rhombohedral SnLa₂SrO₆ (#148), Ba atom occupying a Sr lattice site (BaSr), 1 out of 4 / DFT (PBEsol) / substitution energy: 0.9 eV